DFT (PBE) run on ordered Ba4BiAs0.5P0.5 in #38 finished: volume = 42.4 Å³/atom
MACE-MPA-0+D3(BJ) (machine-learned potential) run on ordered Hf0.8Zr0.2Se2 in #164, -1.2% isotropic strain within the (0001) plane finished: energy relative to the unstrained cell = 2.772 meV/atom, mean in-plane stress, positive in tension = -1.577 GPa
SevenNet-0 (machine-learned potential) run on ordered CaZr0.5Ti0.5O3 in #99 (remark: doubtful: it relaxed to a cell whose proportions differ from the given one's by over 8%) finished: volume = 14.2 Å³/atom
DFT (PBE) run on ordered GeS0.5Se0.5, two-dimensional crystal, biaxial strain ε∥ = -2.4% finished: mean distance to the nearest neighbour = 2.468 Å, height between the outermost atoms = 2.521 Å, shortest distance from S to its first shell of neighbours = 2.406 Å, longest distance from S to its first shell of neighbours = 2.500 Å
optB88-vdW run on TaVO5 in I4mm finished: calculated smallest direct gap = 0.162 eV
r2SCAN+rVV10 run on ordered Ge0.5Sn0.5Ta2C2 in #156 finished: density of states within about 0.2 eV of the Fermi level = 0.264 states/eV per atom
PBE+D3(BJ) run on In2Ga2AlSb5 in Imm2 finished: elastic Debye temperature = 228.4 K
PBE+D3(BJ) run on HfSnSSe3 in #156, -3% isotropic strain within the (0001) plane finished: strain normal to the (0001) plane = 1.561 %